Calculations on Sn substituting for Bi (site 1 of 2) in ScBi2AlO6 (R3) (1 in 6) with r2SCAN+rVV10 yield a calculated ε(lowest unoccupied) − ε(highest occupied) of 0.293 eV.
Calculations on Ag substituting for Zn (site 2 of 3) in MgCd2Zn3O6 (P3m1) (1 in 9) with GGA-PBE (remark: doubtful: the moment doesn't fit the electron count, so bands are partly filled on this k-mesh) yield a calculated ε(lowest unoccupied) − ε(highest occupied) of 0.000 eV.
With PBE0@PBE, we obtain for a neutral Si vacancy (site 2 of 2) in GeSi$_3$O$_8$ (C2, no. 5) (24 atoms per supercell) a calculated ε(lowest unoccupied) − ε(highest occupied) of 3.188 eV, a total spin magnetic moment of the cell of 4 Bohr magnetons and a maximum site-projected spin moment of 0.567 Bohr magnetons.
With GGA-PBEsol, we obtain for Se substituting for As (site 4 of 4) in Ga3Al2As4Sb (R3m) (8.33% Se) a calculated ε(lowest unoccupied) − ε(highest occupied) of 0.000 eV.